Calculated properties

formula & system & method & remark & mean radius R1 of the first coordination shell of I [angstrom] & displacement Δr of I relative to the host lattice site [angstrom] & ⟨dNN⟩ of the replaced atom in the pure host [angstrom] \\
\hline
I-doped 2H-WS2 (P63/mmc) with 2.08% of S sites substituted (7.7×10²⁰ cm⁻³) & bulk van der Waals crystal, ordered neutral dopants, lattice fixed at undoped-host r2SCAN+rVV10 values, 3m site & r2SCAN+rVV10 & not checked against measurements & 2.760 & 0.42 & 2.409 \\